Calculated properties

We ran GGA-PBEsol on strontium metatantalate (space group P3̄1m) and found that its energy of formation is -3.1 eV/atom.